Calculated properties

| Compound | Space group | System | Theory | Remark | Result |
|---|---|---|---|---|---|
| β-Si₃N₄(0001) with 6.0 OH/nm² and 6.0 NH/nm² | - | band of the antisymmetric C-H stretch of CH3 bonded to N (the lower in wavenumber of 2 such; 9 modes per cell) at the reacting site after the step O-H* + Hf(NMe2)4 → O-Hf(NMe2)3* + HNMe2, simulation cell of 1.5 nm² | r2SCAN+rVV10 | not checked against measurements; the product may have lower forms | infrared intensity per cell for polarization perpendicular to the surface 120 km/mol |
| Hf at the Cu(111)/3C-SiC(111) coincidence interface with Si-terminated SiC | - | preferred site, area per solute 0.72 nm², surface cell ratio 13:9, relative rotation 13.9°, residual SiC strain -1.4% / -1.4% | r2SCAN | an idealized interface, with no sites tried inside the SiC | shortest Hf–Cu interatomic distance involving the solute 2.57 angstrom; shortest Hf–C interatomic distance involving the solute 2.59 angstrom; shortest Hf–Si interatomic distance involving the solute 2.72 angstrom; QTAIM charge of the Hf solute 1.57 e; Hirshfeld magnetic moment of the hafnium solute 0.00 μB; Hf solute Voronoi volume 13.3 Å³ |
| first activated complex in the rupture of the Si-O bond of the SiO₂ model cluster Si(OSiH₃)(OH)₂-OH by the combined action of H₃PO₄ and H₃O⁺ in aqueous medium | - | 3 further explicit waters, etchant at 1 mol/L, its parts already together, associative path; at this point: Si-O forms and 2 H transfers | B3LYP-D4/C-PCM | - | Si–O distance to the leaving group 1.676 angstrom; abs(ν_imag) 104 cm⁻¹; length of the forming Si–O bond 2.157 angstrom; attack angle relative to the bond to the leaving group 83 degrees |
| vitreous GeO₂ | - | reaction Ge-O + NH3 → Ge-NH2 + H-O of one molecule with one Ge-O bond, single 1.77 Å bond picked for low TS energy, attacked Ge 4-fold coordinated by O, leaving O 2-fold coordinated by Ge, bond angle at that O 114° | transition-state theory on r2SCAN+rVV10 | not checked against measurements; a learned potential made the glass; no tunnelling or back reaction | pre-exponential factor including the ZPE term at 900 °C (log10 of the value in s⁻¹) 13.2 |
| HfZrO₄ | Pc | Si-on-Hf substitution next to a Si-on-Hf substitution (SiHf–SiHf), polar orthorhombic phase, Hf and Zr in alternate (001) planes, charge 0, C1 symmetry, local vibrational mode: the 2nd highest of 3 found about its light atoms, mainly a stretch of O-Si | r2SCAN | its lab check passed, but had no case like this; may lie within the host's longitudinal optical band | harmonic isotope shift for ²⁸Si → ³⁰Si at both Si atoms of the defect -2.1 cm⁻¹ |
| adatom-reconstructed clean Ge(111)-2×2 | - | reaction Ga(CH3)3(g) → Ga(CH3)2* + CH3* (dissociative adsorption; Ga(CH3)2 goes to the Ge rest atom and CH3 to the Ge adatom) at an adatom and the nearest rest atom (bare Ge and bare Ge), surface supercell of 1.66 nm² | r2SCAN+rVV10 | not checked against measurements | adsorption energy of the reactant before it reacts (negative values mean binding) -0.85 eV; overall reaction energy, from the separated reactants to the product -1.46 eV |
| MgZnO₂ | Pmc2₁ | Re-on-Zn substitution (ReZn), ordered phase of the alloy | HSE06 | - | shortest Re–O separation, defect charge +1 1.95 angstrom; magnitude of the Re displacement from its lattice site for defect charge +1 0.42 angstrom; shortest Re–O separation, defect charge 0 1.84 angstrom; magnitude of the Re displacement from its lattice site for defect charge 0 0.48 angstrom |
| amorphous Si₂N₂O surface with 1.7 NH₂/nm², 3.4 OH/nm² and 3.4 NH/nm² | - | etch step (*NH)2(*O)Si(OH) + HF(g) + NH3(g) → (*NH)(*O)SiF(OH) + *NH2 + NH3(g) (HF breaking the Si-N back bond, with NH3 as the proton's relay), reacting Si: initial d(Si-O) = 1.62, 1.66 Å, d(Si-N) = 1.70, 1.73 Å, 1.73 Å bond broken, 1.18 nm² supercell | transition-state theory on HSE06-D3(BJ)//r2SCAN+rVV10 | r2SCAN+rVV10 missed its lab check on barriers; a higher saddle may lie on the way; a proton is already shared or passed in the adsorbed state; its edge-sharing tetrahedra may be unusually reactive; one patch of a glass that a learned potential made; one site of one small amorphous model; the surface is metastable, as it has a lower form | log10 of the forward rate constant (s⁻¹) at 25 °C, starting from the adsorbed reactant -8.2; log10 of the forward rate constant (s⁻¹) at 250 °C, starting from the adsorbed reactant 0.9; log10 of the forward rate constant (s⁻¹) at 600 °C, starting from the adsorbed reactant 5.7 |
| Ni₂AuSn₄ | R3̄m | (101̄1)-oriented single crystal, current direction [1̄21̄0], completely diffuse boundary scattering at the surfaces | r2SCAN + a Boltzmann size-effect model | not checked against measurements; its bulk resistivity comes from a calculation that missed its lab check | 295 K resistivity of a square nanowire, 5 nm × 5 nm cross-section 29.6 μΩ-cm; 295 K resistivity of a square nanowire, 10 nm × 10 nm cross-section 18.6 μΩ-cm; 295 K resistivity of a square nanowire, 20 nm × 20 nm cross-section 13.1 μΩ-cm |
| bare monoclinic HfO₂(1̄11) slab | - | one impact of a neutral 25 eV Ar atom, θ = 30°, impact parameters 1.97 Å to O at 1.0 Å below the top and 0.48 Å to Hf at 1.5 Å below the top, T = 0 K | r2SCAN molecular dynamics | not checked against measurements; one trajectory, not a mean | number of slab bonds that remain broken 0.00 |
| hydroxylated α-cristobalite SiO₂(101) (single silanols, 4.9 OH/nm²) | - | band of the bend of OH bonded to Si (mixed with the Si-O stretch of OH bonded to Si; motion of the slab's own bonds; the higher in wavenumber of 2 such; 2 modes per cell) at the reacting site before the step O-SiMe3* + ZrCl4 → O-ZrCl3* + SiMe3Cl (earlier: SiMe3(NMe2) binds at O-H and loses NMe2 as HNMe2), simulation cell of 1.6 nm² | rev-vdW-DF2 | such values missed their lab check in r2SCAN+rVV10 | intensity-weighted mean harmonic frequency 965 cm⁻¹ |
| pristine iridium (111) substrate | - | O atom (in C10H9Co2O4; bonded to C; O-C 1.14 Å; one of 2 alike) of reacted dicobalt hexacarbonyl tert-butylacetylene (split into C10H9Co2O4 (on Ir), 2 × CO (on Ir) and H (on Ir)), surface coverage 0.63 nm⁻² | PBEsol ΔSCF on r2SCAN+rVV10 geometries | its lab check passed, but had no case like this; other products may be lower; a charge-transfer final state, so the main line may lie higher | O 1s BE (vs. EF, one-point calibration to experiment) 532.31 eV |
| Al₃Zr | I4/mmm | free-standing (101) nanofilm (thickness 1.22 nm), D0_23 structure, 25-layer slab, both surfaces Al-terminated, cut plane 0.49 Å above the next Al layer, T = 300 K, current along [11̄1̄] | PBEsol + non-self-consistent spin-orbit coupling on rescaled r2SCAN geometries | not checked against measurements | ballistic conductance normalised to width 4.35 G₀/nm; area-specific ballistic conductance G_bal/A 0.277 ×10¹⁵ S/m²; ratio of ballistic conductance per cross-sectional area to that of the bulk 0.881; fraction of bulk conductivity at the same constant scattering time 0.334 |
| bixbyite (Ia-3) In₂O₃ with a hydroxylated (111) face carrying bridging OH at an areal density of 3.4 nm⁻² | - | C atom (in C2H6In; bonded to 3 H and In; C-In 2.17 Å) of the adsorbed product of the step O-H* + InMe3 → O-InMe2* + CH4, surface coverage 0.56 nm⁻² | r2SCAN on r2SCAN+rVV10 geometries | the product may have lower forms | net Bader charge of the carbon atom in the ground state -0.38 e; final-state partial charge on C from Bader analysis, including the charge of the core hole -1.20 e; gain in QTAIM electron population of the adsorbate due to the core hole (exaggerates the charge transfer) 0.15 |
| unpassivated (110) face of rutile-structured SnO₂ | - | ordered monolayer of the alcohol C12H26O (R-OH → RO* + H*, R = dodecyl, H* on a surface anion), packing density 4.66 molecules/nm², 2 per supercell | optB88-vdW on rev-vdW-DF2 geometries | not checked against measurements; sensitive to the slab's thickness; protons moved, so the layer isn't quite the equation's product | reaction energy per molecule relative to the uncoated surface and gas-phase molecules (negative = favorable) -2.74 eV |
| Si | - | substitutional Ge impurity next to a substitutional Pt impurity (GeSi–PtSi), total spin moment of 0 μB in the 0 charge state and 1 μB in the -1 charge state | DD-r2SCAN | the spin is unsure; the pair isn't bound at some charges; such values missed their lab check | Franck–Condon energy EFC in final charge state 0, from the ground-state geometry of initial charge state -1 0.13 eV; Huang–Rhys factor in charge state 0, starting from the geometry of charge state -1 9.2; effective harmonic phonon energy of the q = 0 potential energy curve in the 0/-1 configuration coordinate diagram 14 meV; Franck–Condon energy EFC in final charge state -1, from the ground-state geometry of initial charge state 0 0.13 eV; Huang–Rhys factor in charge state -1, starting from the geometry of charge state 0 12; effective harmonic phonon energy of the q = -1 potential energy curve in the 0/-1 configuration coordinate diagram 11 meV |
| bare GaAs(110) | - | Mo atom (bonded to 6 F, and to As of the surface) of intact adsorbed MoF6, coverage 0.74 per nm² | PBEsol ΔSCF on r2SCAN+rVV10 geometries | not checked against measurements; less sure, as electrons probably drifted into a level that the hole pulls down; functionals disagree widely; less sure for a transition metal in a compound | Mo 3d5/2 binding energy shift relative to Mo bonded to 6 F in gas-phase MoF₆ -5.79 eV |
| amorphous InZnO_x (In/Zn = 1/1) | - | Zn atom (bonded to 4 O; 2.53 Å from the defect) at an O vacancy holding two H (charge 0; as two H on metals; the missing O was bonded to 3 In; nearest metals In at 1.9 Å, In at 2.3 Å, In at 2.4 Å, Zn at 3.2 Å and Zn at 3.3 Å) | HSE06 on r2SCAN geometries | such values missed their lab check; a learned potential made the glass; includes a lasting rearrangement of the glass | ⁶⁷Zn quadrupolar coupling constant C_Q 21.2 MHz |
| F_O in amorphous In-Zn oxide (In:Zn = 1:3) | - | at an O site with original bond lengths of 1.95, 2.00 and 2.03 Å (Zn–O) and 2.05 Å (In–O) | HISS | a learned potential made the glass; not checked against measurements; one site in one model; includes a lasting rearrangement of the glass | Fermi level, counted upwards from the conduction band minimum, at which the ion takes two electrons and parts into a neutral O vacancy and a distant ion (charge +1) 0.28 eV |
| pristine tungsten (100) surface | - | one impact of a neutral 25 eV He atom, incident at 90° to the surface plane, undeflected path 0.93 and 1.44 Å from W atoms at the top and 1.5 Å below it, respectively, target temperature 0 K, depth increasing inward from the highest host atom | r2SCAN molecular dynamics | one trajectory, not a mean | depth z of the projectile 0.4 fs into the simulation -3.37 angstrom; depth z of the projectile 2.2 fs into the simulation -2.72 angstrom; depth z of the projectile 4.1 fs into the simulation -2.07 angstrom; depth z of the projectile 6 fs into the simulation -1.42 angstrom; depth z of the projectile 8 fs into the simulation -0.78 angstrom; depth z of the projectile 10.4 fs into the simulation -0.25 angstrom |
| CH₂F₂* → CHF₂* + H* on Rh(100) | - | - | RPBE//rev-vdW-DF2 | the reactant is unbound in this method, so this means little | activation barrier relative to the adsorbed reactant 0.77 eV |
| amorphous In-Ga-Zn-O (In:Ga:Zn = 2:1:2) | - | O atom (neighbours Ga at 1.89 Å (which has 5 O), Zn at 2.07 Å (3 O), Zn at 2.07 Å (4 O), Zn at 2.12 Å (5 O), Zn at 2.32 Å (4 O); 3.16 Å from the defect) at an O vacancy (charge 0; the missing O was bonded to 1 Ga and 3 Zn; nearest metals Zn at 1.2 Å, Ga at 1.9 Å, Zn at 2.3 Å, Zn at 2.6 Å and Zn at 3.6 Å) | r2SCAN | such values missed their lab check; a learned potential made the glass | ¹⁷O QCC (C_Q) -2.91 MHz; electric field gradient asymmetry parameter 0.67 |
| wurtzite BeO | P6₃mc | Pt interstitial (Ptᵢ), ground-state configuration along the migration path | HSE06 | a rival form or path lies close; not checked against measurements | relaxation volume of the defect with charge 0 25.5 Å³ |
| gas-phase dissociative ionization e⁻ + Se(NEtMe)2 → Se(NEtMe) + NEtMe⁺ (rearranged) + 2 e⁻ | - | - | B2GP-PLYP-D3(BJ)//ωB97X-D3(BJ) | not checked against measurements | thermochemical threshold at 0 K 6.91 eV |
| CHCN* dissociation to CH* + CN* on NiAl(100)-Al | - | - | harmonic transition-state theory on optB88-vdW//rev-vdW-DF2 | the same calculation in rev-vdW-DF2 missed its lab check on barriers | log10 k_fwd (s⁻¹) at 200 °C -4.5; log10 k_fwd (s⁻¹) at 300 °C -1.4; log10 k_fwd (s⁻¹) at 400 °C 0.8; log10(k_rev/s⁻¹) at 300 °C, per site at unit coverages -1.0 |
| amorphous GaZnO_x (Ga/Zn = 1/2) | - | O atom (of a hydroxyl; neighbours Ga at 1.90 Å (which has 4 O), Zn at 2.04 Å (4 O), Zn at 2.26 Å (5 O); H at 1.011 Å; 1.01 Å from the defect) at interstitial H (charge +1; as a hydroxyl; nearest metals Zn at 2.3 Å, Zn at 2.5 Å, Ga at 2.6 Å, Zn at 2.8 Å and Zn at 2.9 Å) | r2SCAN with half a core hole | such values missed their lab check; a learned potential made the glass | ΔE_onset (O K-edge XAS, relative to the same atom without the defect) 1.39 eV; O K-edge XAS centroid shift vs. the same atom in the defect-free structure 1.24 eV |
| polar orthorhombic (Pca21) ZrO2 with Al on 3.12% of the cation sites and V on 3.12% of the cation sites | - | stress-free, one quasi-random Zr30AlVO64 cell | r2SCAN+rVV10 | - | cell volume per cation 33.79 Å³; avg. polar displacement of anions vs. ideal fluorite lattice sites 0.245 angstrom |
| Si₃₀B₈O₇₂ model of borosilicate glass with four B for every 15 Si | - | one H2O molecule, at one cell's bottleneck, in a ring of 6 Si, 4 B and 10 O atoms, centred 1.55 Å from the nearest atom of the undisturbed glass, closest contact H to O 1.86 Å | PBE0-D3(BJ) on r2SCAN+rVV10 geometries | not checked against measurements; the glass is a bond-switching model; a lower path may be missing | activation energy of permeability (peak of the lowest-barrier path across the glass, gas-phase reference) 0.25 eV; energy barrier for diffusion along the easiest path through the glass (highest point minus lowest-energy site) 1.01 eV |
| amorphous InZnO_x (In/Zn = 2/1) | - | In atom (with a share of the trapped electrons; neighbours O at 2.12, 2.13, 2.22 and 2.25 Å; nearest metal In at 2.85 Å; 1.96 Å from the defect) at an O vacancy (charge 0; the missing O was bonded to 3 In and 1 Zn; nearest metals In at 2.0 Å, In at 2.1 Å, In at 2.5 Å, Zn at 2.8 Å and In at 3.0 Å) | r2SCAN ΔSCF | not checked against measurements; a learned potential made the glass; it may ionize in a larger cell | In 3d XPS binding energy shift vs. the mean over In atoms in the defect-free film -0.20 eV |
| gas-phase ligand exchange MoHCp(CO)3 + AlCl3 → MoCpCl(CO)3 + AlHCl2 | - | - | r2SCAN-D4//ωB97X-D3(BJ) | not checked against measurements; the saddle lies below the separated products | activation enthalpy ΔH‡ at 298 K for the singlet pathway from isolated reactants 72.8 kJ/mol |
| antipolar orthorhombic (Pbca) ZrO₂ with Ca on 3.12% of cation sites, compensating vacancies on 1.56% and uncompensated vacancies on 3.12% of O sites | - | unstressed, disorder represented by a single Zr₃₁CaO₆₁ quasirandom cell | LDA | not checked against measurements | E − E_Pca2_1 -11.5 meV per formula unit |
| amorphous InGaO_x (In/Ga = 1/2) | - | O atom (bonded to 3 Ga; 3.76 Å from the defect) at interstitial H (charge -1; as a hydroxyl; nearest metals In at 2.5 Å, In at 2.5 Å, Ga at 2.5 Å, Ga at 2.6 Å and In at 2.6 Å) | r2SCAN | such values missed their lab check; a learned potential made the glass; metals trap two of the electrons, and in HSE06 such forms are almost never as stable as charge +1 | ¹⁷O QCC (C_Q) 4.19 MHz; electric field gradient asymmetry parameter 0.46 |